First-principles data

Compound	Functional	Remark	Result
tetragonal AlGaAs2(100) [zincblende (110)]/tetragonal SrAu2O4(110)	r²SCAN+rVV10	-	separation work 3.15 J m-2; shortest film–substrate distance 1.72 Å; dipole potential step across the interface 0.65 eV
hexagonal LaCu2(10-10)/rhombohedral AlF3(10-14)	r²SCAN+rVV10	-	shortest film–substrate distance 2.04 Å; dipole potential step across the interface -2.42 eV
rhombohedral Al2O3(01-12)/tetragonal SrMoO4(101)	r²SCAN+rVV10	-	separation work 1.02 J m-2; shortest film–substrate distance 1.92 Å; dipole potential step across the interface 2.48 eV
WSTe on Mo0.5W0.5Se2	HSE06 with r²SCAN's spin-orbit shift	-	calculated energy gap of Mo0.5W0.5Se2 1.759 eV; calculated energy gap of WSTe 1.649 eV
Al0.3125Ga0.6875Sb/AlSb on GaSb(001)	HSE06 with spin–orbit coupling	-	CBO (AlSb relative to Al0.3125Ga0.6875Sb) 0.163 eV; VBO (Al0.3125Ga0.6875Sb relative to AlSb) 0.309 eV; calculated energy gap of Al0.3125Ga0.6875Sb 0.984 eV; calculated energy gap of AlSb 1.456 eV
tetragonal Ti5Te4(100)/cubic GaSb(110)	r²SCAN+rVV10	this method failed a lab check: work of separation	separation work 0.35 J m-2
fluorite-type NiSi2(110) with a Co(0001) overlayer	r²SCAN+rVV10	-	interfacial distance 1.90 Å
K-terminated cubic perovskite-type KMgF3(001) with a Ti(0001) overlayer	r²SCAN+rVV10	the interface didn't stay intact	interfacial distance 2.50 Å